formula; space group; case; functional; remark; result
Cu2O; Pn-3m; complex of a substitutional chlorine impurity at the oxygen site and the hydrogen interstitial (Cl_O–H_i), in its lowest form at each charge; DD-r²SCAN; not checked against measurements; "Ω_rel for q = -1 with EF at the valence-band maximum -2.3 Å3; defect relaxation volume in charge state -1 at EF = E_CBM -5.6 Å3"
Si(100)-(2×1), with one OH and one H on each dimer, and every OH on the same side of the row; -; "surface Si atom (bonded to O and 2 Si, and to N of the adsorbate; 1.4 Å below the adsorbate-free surface's top heavy atom) beside reacted Sn(NMe2)4 (split into C6H19N3Sn (with H from the slab, on Si) and C2H6N (on Si)), coverage 0.85 per nm²"; r²SCAN+rVV10; other products may be lower; "Si-O bond distance 1.66 Å; smallest bond length d(Si–Si) 2.36 Å; longest Si–Si bond length 2.37 Å; surface–adsorbate Si–N bond length 1.75 Å"
amorphous In-Zn oxide (In:Zn = 2:1); -; "Zn atom (with a share of the trapped electrons; neighbours O at 1.98, 2.00 and 2.09 Å; nearest metal In at 2.58 Å; 1.82 Å from the defect) at an O vacancy (charge 0; the missing O was bonded to 3 In and 1 Zn; nearest metals In at 1.7 Å, Zn at 1.8 Å, In at 2.2 Å, In at 3.0 Å and In at 3.3 Å)"; r²SCAN ΔSCF; "not checked against measurements; a learned potential made the glass; it may ionize in a larger cell"; ΔEB(Zn 2p) with respect to the pristine-film Zn average -0.05 eV
coordination change from octahedral [SiF4(OH)(H2O)]⁻ to trigonal bipyramidal [SiF4(OH)]⁻ in aqueous medium (spin multiplicity 1 for both); -; balanced by liquid water; ωB97M-V/SMD//B3LYP-D4 with 12 explicit outer waters and a learned potential's vibrations; "not checked against measurements; unsure by about 10 kJ/mol"; Gibbs energy change under standard-state conditions at 25 °C 11.0 kJ/mol
cyclo[C(CHCH)CH(O)CHCHCHCH]_ad + O_ad → cyclo[C(CHC)CH(O)CHCHCHCH]_ad + OH_ad on the (10-11) surface of Ru; -; -; r²SCAN+rVV10//rev-vdW-DF2; the same calculation in rev-vdW-DF2 missed its lab check; barrier height from the separately adsorbed reactants 1.31 eV
the Σ39 (752)[-111] symmetric tilt grain boundary in fcc Ir; -; -; r²SCAN; this method missed its lab check; "interfacial energy of the grain boundary 1.824 J/m2; excess volume per area, ΔV/A 0.34 Å"
gas-phase reaction GeHBr3 → GeBr3 + H; -; -; CCSD(T)//PBE0-D3(BJ); -; reaction enthalpy for bond cleavage at 298 K 322.5 kJ/mol
the reactant complex of the gas-phase protolysis MnCp2 + N2H4 → Mn(NH2NH)Cp + CpH; -; sextet; ωB97M-V//ωB97X-D3(BJ); "not checked against measurements; a ground state's spin is unsure"; enthalpy change from the free reactants at 298 K -44.6 kJ/mol
the gas-phase dissociation POBr3 → PBr3 + O; -; -; r²SCAN-D4//ωB97X-D3(BJ); not checked against measurements; ΔE_diss(0 K) 5.19 eV
gas-phase reaction NbF5 + H2O → NbF4(OH) + HF; -; -; ωB97M-V//PBE0-D3(BJ); "not checked against measurements; the saddle lies below the separated products; the barrier from the reactants' complex may be much higher"; "ΔH‡ (298 K), one step, relative to separated reactants 9.0 kJ/mol; GTS − ΣG(separated reactants) at 298 K and 1 bar, one step 52 kJ/mol; GTS − ΣG(separated reactants) at 500 K and 1 bar, one step 81 kJ/mol; GTS − ΣG(separated reactants) at 700 K and 1 bar, one step 110 kJ/mol"
aqueous [Cu(C7H6N2)(H2O)2]⁺; -; "T-shaped, singlet, ligand bound by 1 ring N, protonated at ring N; ligand, in any protonation state: benzimidazole"; ωB97M-V/SMD//B3LYP-D4 with 12 explicit outer waters; -; total intrinsic atomic orbital (IAO) charge on the outer waters 0.26 e
the gas-phase dissociative electron attachment e⁻ + SiHClBr → SiHCl + Br⁻; -; -; B2GP-PLYP-D3(BJ)//ωB97X-D3(BJ); not checked against measurements; 0 K thermochemical limit for the reaction -0.54 eV
reaction Ni(acac)* → Ni* + acac* on Al/Ni-terminated NiAl(110) precovered with 6.4 O per nm²; -; 0.94 nm² cell, acac: acetylacetonate; RPBE//rev-vdW-DF2; "the surface itself rearranges; the saddle has no imaginary mode on a rigid slab; the search may have missed a lower arrangement of the layer"; activation barrier relative to the adsorbed reactant 1.24 eV
dissociative ionization of gas-phase IrH2F2 by electron impact to give IrHF2⁺ + H + 2e⁻; -; -; CCSD(T)//ωB97X-D3(BJ); not checked against measurements; 0 K thermochemical limit for the reaction 13.00 eV
dissociative electron attachment to gas-phase AsOCl2 yielding AsCl2⁻ + O; -; -; PBE0-D3(BJ)//ωB97X-D3(BJ); "not checked against measurements; a ground state's spin is unsure"; 0 K thermochemical limit for the reaction 1.59 eV
hydroxylated (-111) surface of monoclinic HfO2 with 2.3 terminal OH/nm² and 2.3 bridging OH/nm²; -; band of the O-H stretch of hydrogen-bonded OH bonded to two Hf (2 modes per cell) at the reacting site before the step O-H* + Hf(OMe)4 → O-Hf(OMe)3* + MeOH, 1.3 nm² cell; r²SCAN+rVV10; such values missed their lab check in r2SCAN+rVV10; "intensity-weighted centroid of the harmonic frequencies 3110 cm^-1; vibrational wavenumber in the harmonic approximation with hydrogen exchanged for deuterium 2269 cm^-1"
polar orthorhombic Hf0.5Zr0.5O2 with Ge substituting for 6.25% of the cations; -; (001) film at -1% biaxial strain, one quasi-random Hf15Zr15Ge2O64 cell, uniform polarization reversal through the tetragonal structure; HSE06 on r²SCAN+rVV10 geometries; not checked against measurements; energy barrier for polarization reversal 33.6 meV per formula unit
Mn_Ru at the Σ3 (112)[1-10] STGB in CsCl-type RuAl; -; one solute atom per 0.87 nm²; r²SCAN; "not checked against measurements; the host has moments that may be an artifact"; min E_seg vs. substitutional solute in bulk RuAl (E_seg < 0: segregation favored) -0.29 eV
TiN(111) covered by a complete O layer continuing the N sublattice, with H on one third of the O atoms; -; butylphosphonic acid adsorbed, 0.93 nm² cell; transition-state theory on rev-vdW-DF2//r²SCAN+rVV10; not checked against measurements; "activation energy of non-dissociative desorption at 250 °C (Arrhenius) 1.49 eV; decadic logarithm of the molecular desorption rate constant in s⁻¹ at 150 °C 2.0; decadic logarithm of the molecular desorption rate constant in s⁻¹ at 250 °C 5.4; decadic logarithm of the molecular desorption rate constant in s⁻¹ at 350 °C 7.7; decadic logarithm of the molecular desorption rate constant in s⁻¹ at 450 °C 9.4"
β-Si3N4; P63/m; Sb on N's site, on the N site with 3 Si neighbours at a mean 1.74 Å, net spin 0 μB at charge 0 and 1 μB at charge -1; HISS; "it has rearranged away from the named sites; one charge is never the lowest (negative U)"; "configuration coordinate displacement ΔQ for the 0/-1 transition 2.40 amu^½ Å; maximum displacement of any atom between the q = 0 and q = -1 geometries 0.26 Å"
GaAs; F-43m; As-site S impurity at the Lomer edge dislocation with Ga core, Burgers vector 1/2⟨110⟩, line along ⟨110⟩, glide plane (001), core structure: 5/7 ring, one defect per 16.0 Å of line; dielectric-dependent r²SCAN hybrid on r²SCAN geometries; "the same calculation in r2SCAN missed its lab check in Si; includes the potential of a charged line, which depends on the cell; the crystal between the cell's cores is strongly sheared"; Eb to the dislocation (q = +1, Eb > 0 attractive) 1.10 eV
reaction Ti(N(CH3)2)2* → Ti(N(CH3)2)* + N(CH3)2* on Al-terminated γ-TiAl(110); -; -; harmonic transition-state theory on r²SCAN+rVV10//rev-vdW-DF2; "the same calculation in rev-vdW-DF2 missed its lab check on barriers; the energy of spin polarization is rev-vdW-DF2's; the slab's lower magnetic state isn't used"; "log10 of the rate constant of the forward reaction in s⁻¹ at 200 °C -0.5; log10 of the rate constant of the forward reaction in s⁻¹ at 300 °C 1.8; log10 of the rate constant of the forward reaction in s⁻¹ at 400 °C 3.4; log10 of the reverse rate constant in s⁻¹ at 300 °C, per site at unit coverages 9.8"
amorphous SiO2 with 4.1 OH per nm²; -; "band of the O-H stretch of hydrogen-bonded OH bonded to Si (the 3rd highest in wavenumber of 3 such; one mode per cell) at the reacting site before the step O-H* + SiMe3Cl → O-SiMe3* + HCl, 1.5 nm² cell"; rev-vdW-DF2; one small patch, and a learned potential made the glass; mean bond length ⟨r⟩ of the stretching bonds 0.986 Å
HF-adsorbed GaN(10-10) (surface density 3.0 HF nm⁻², no preadsorbed species); -; 0.99 nm² cell; r²SCAN+rVV10; from a provisional projection; "average Ga-N back-bond ICOHP before surface modification (bonds that stay intact, surface Ga that receives 1 added F) -6.69 eV; ICOHP_avg,after of retained Ga–N back bonds for surface Ga coordinated by 1 added F -5.57 eV"